Computed values

crystal; space group; system; functional; remark; result
O vacancy with added H near the amorphous Al2O3/amorphous SiO2 interface; -; 1.2 Å into the a-Al2O3 from interface 2; DFT-HSE06; "one site in one model; a lower structure may be missing; the passivant doesn't stay bonded at the defect; includes a wider rearrangement of the stack; an unsure charge correction; not checked against measurements"; binding energy relative to interstitial H 4.3 Å into amorphous SiO2, bound positive, Fermi level at the amorphous Al2O3 valence band edge -0.36 eV
Ge dangling bond with two Ge and one Si back-bond near the SiO2/Si0.25Ge0.75(001) interface, the Si0.25Ge0.75 relaxed; -; 0.5 Å into the Si0.25Ge0.75 from interface 2, total charge 0, reaction: Ge• + HCl → Ge-Cl + H; r²SCAN+rVV10; "one path at one site in one model; the released atom ends up bonded, not free; not checked against measurements"; relative energy of the final state (zero: separated neutral dangling bond and HCl gas molecule) -0.53 eV
MgO; Fm-3m; Pd on Mg's site, charge 0, spin 1, about Oh symmetry, nucleus: Mg with 6 O at 2.04 to 2.11 Å, 4.24 Å from the atom with the most spin, mean of 6 alike; DFT-HSE06; the isotropic part lacks core polarization; "isotropic HFCC of magnesium-25 -1.75 MHz; anisotropic ²⁵Mg hyperfine coupling constant b (A∥ = a + 2b) -0.24 MHz"
CH3(ads) on Ir(211) (1.6 CH3C5H4/nm² preadsorbed); -; supercell area of 1.82 nm²; rev-vdW-DF2; -; "q_ads (Bader) -0.20 e; ΔΦ_ads -0.11 eV; wavenumber of the stiffest harmonic adsorbate mode 3005 cm-1"
O interstitial near where Al2O3 meets the (0001) face of Al0.25Ga0.75N; -; 0.9 Å into the amorphous Al2O3 from interface 1, the Ga face, (0001), of Al0.25Ga0.75N against Al2O3, bonded to 3 Al at charge +1, bonded to 3 Al at charge -2, Fermi level at the VBM of Al0.25Ga0.75N, against O2 molecules; DFT-r2SCAN; "one site in one model; not checked against measurements"; "formation energy, charge state -1 1.82 eV; formation energy, charge state -2 2.86 eV"
WCl6(g) + 6 Zn(C2H5)2(g) → W(s) + 6 Zn(C2H5)Cl(g) + 6 C2H4(g) + 3 H2(g); -; -; rev-vdW-DF2; this method missed its lab check, putting depositions too far uphill; "electronic energy change of the reaction, ΔE 0.46 eV; reaction Gibbs energy at 200 °C with all gaseous species at partial pressures of 1 bar -5.79 eV; reaction Gibbs energy at 300 °C with all gaseous species at partial pressures of 1 bar -6.91 eV; reaction Gibbs energy at 400 °C with all gaseous species at partial pressures of 1 bar -8.02 eV"
rupture of the Si–N linkage of Si(NHSiH3)(NH2)2-NH2, a molecular model of silicon nitride, by HF together with HCl in aqueous medium; -; with 3 extra water molecules treated explicitly, 1 mol L⁻¹ preassembled etchant, via an associative pathway; LC-ωPBE-D3(BJ)/SMD//B3LYP-D4; "this method missed its lab check; in ωB97M-V/SMD it lies below a neighboring minimum, so is no barrier from that side"; G(TS2, 2 H transfers) − G(separated reactants) at 25 °C -62.4 kJ mol⁻¹
β-Si3N4(0001) with 6.0 × 10¹⁴ NH2/cm² and 6.0 × 10¹⁴ NH/cm²; -; "etch step (*N)2(*NH)Ti(NH2) + HF(g) + H2O(g) → (*N)2(*NH)TiF + H2O(g) + NH3(g) (HF replacing NH2, with H2O as the proton's relay; Ti in place of the reacting Si atom), cell area 1.50 nm²"; HSE06-D3(BJ)//r²SCAN+rVV10; "not checked against measurements; a proton is already shared or passed in the adsorbed state"; pre-reaction coadsorption energy of the two molecules (negative values indicate binding) -1.63 eV
GaN(0001) carrying 3 Cl per 4 outermost Ga; -; one impact of a neutral 15 eV Ar atom, perpendicular incidence, aimed 0.1 Å off the highest Ga atom, path 1.78 Å from Cl (1.8 Å above the top) and 1.85 Å from Cl (1.8 Å above the top), substrate at 0 K, depths from the host's highest atom, positive downward, negative above; r²SCAN molecular dynamics; one trajectory, not a mean; "distance between the projectile and the closest atom at time 1.3 fs 3.70 Å; distance between the projectile and the closest atom at time 8.9 fs 3.15 Å; distance between the projectile and the closest atom at time 16.6 fs 2.64 Å; distance between the projectile and the closest atom at time 24.8 fs 2.26 Å; distance between the projectile and the closest atom at time 30.4 fs 2.15 Å; distance between the projectile and the closest atom at time 34.6 fs 2.17 Å"
non-crystalline Ga-Zn oxide of metal composition Ga:Zn = 1:5; -; "Zn atom (bonded to 4 O; 1.55 Å from the defect) at an O vacancy (charge +2; the missing O was bonded to 4 Zn; nearest metals Zn at 1.6 Å, Zn at 1.9 Å, Zn at 2.2 Å, Zn at 2.5 Å and Zn at 3.1 Å)"; DFT-r2SCAN; "such values missed their lab check; a learned potential made the glass; includes a lasting rearrangement of the glass"; "nuclear quadrupole coupling constant C_Q of ⁶⁷Zn 36.8 MHz; asymmetry parameter of the nuclear quadrupole interaction 0.44"
reaction Al(CH3CH(CH2)CH3)(Me-amd)* → Al(Me-amd)* + CH3CH(CH2)CH3* on Al/Cu-terminated η2-CuAl(001) (axes b < c < a); -; Me-amd: N,N'-dimethylacetamidinate; rev-vdW-DF2; "this method missed its lab check; a much lower path may exist"; transition-state energy relative to the adsorbed reactant 1.62 eV
H/Si(111) with one H atop every surface Si atom; -; one impact of a neutral 25 eV Ar atom, straight down the normal, aimed 1.72 Å off the H atom sitting 1.5 Å above the top and 1.72 Å off the Si atom at the top, slab at 0 K, depth measured downward from the host's highest atom, negative above; r²SCAN molecular dynamics; one trajectory, not a mean; "projectile depth at 39.7 fs -0.04 Å; projectile depth at 47.6 fs 0.55 Å; projectile depth at 75.4 fs 2.40 Å; projectile depth at 205.8 fs 3.72 Å; projectile depth at 369.1 fs 4.41 Å; projectile depth at 532.1 fs 4.10 Å"
InAlP2:C (P-4m2, [C] = 3.4×10²⁰ cm⁻³, 3.12% of In sites); -; long-range-ordered alloy, q = 0 dopant with periodic images, r2SCAN lattice of the undoped host, site point group m, no SOC; DFT-r2SCAN; "not checked against measurements; another form is close in energy, and other methods may prefer it"; "total magnetic moment per dopant 1 Bohr magnetons; spin magnetic moment at the C site 0.36 Bohr magnetons; magnetic moment on the neighbours of C 0.04 Bohr magnetons"
non-crystalline In-Zn oxide of metal composition In:Zn = 1:1; -; "Zn atom (bonded to 4 O; 3.81 Å from the defect) at an O vacancy (charge +2; the missing O was bonded to 1 In and 3 Zn; nearest metals In at 1.9 Å, Zn at 2.2 Å, Zn at 2.6 Å, Zn at 3.0 Å and Zn at 3.3 Å)"; DFT-r2SCAN; "not checked against measurements; a learned potential made the glass; includes a lasting rearrangement of the glass; without the cell's charged background, about 0.2 eV higher per unit of positive charge; with the core hole its sign may differ"; "initial-state Zn 1s binding energy relative to the average for zinc in the defect-free film 0.21 eV; defect-induced initial-state shift in the Zn 1s binding energy of the same atom 0.30 eV"
TiN(111) slab capped by a complete layer of NH in place of the next N plane; -; "N atom (in C6H18N3Zr; bonded to 2 C and Zr; accepting an H bond from N; one of 3 alike) of the adsorbed product of the step N-H* + Zr(NMe2)4 → N-Zr(NMe2)3* + HNMe2, coverage = 1.08/nm2"; RPBE ΔSCF on r²SCAN+rVV10 geometries; "not checked against measurements; an idealized termination; the product may have lower forms; the hole is probably overscreened in this small cell"; N 1s XPS chemical shift vs. N bonded to 2 C and Zr in gas-phase Zr[N(CH3)2]4 (adsorbate-free surface work function added) -2.42 eV
a-InGaZnO (In:Ga:Zn = 2:1:2); -; "O atom (bonded to 1 In, 1 Ga and 1 Zn; 3.77 Å from the defect) at interstitial H (charge -1; as a hydroxyl; nearest metals Ga at 2.3 Å, Zn at 2.4 Å, In at 2.9 Å, Zn at 3.1 Å and In at 3.3 Å)"; LAK on r²SCAN geometries; "such values missed their lab check; a learned potential made the glass; the structure isn't a minimum in HSE06; metals trap two of the electrons, and in HSE06 such forms are almost never as stable as charge +1; includes a lasting rearrangement of the glass"; C_Q (e²qQ/h) of ¹⁷O 4.84 MHz